First-principles data

formula & symmetry & theory & remark & E$_{mix}$ (ref. Pb$_2$ZrSnO$_6$ and Ba$_2$ZrSnO$_6$, both P4mm) [meV/atom] \\
\hline
SnZrPbBaO$_6$ & Pmm2, no. 25 & DFT-r2SCAN & doubtful: it includes the strain energy of another functional's geometry & 6.512 \\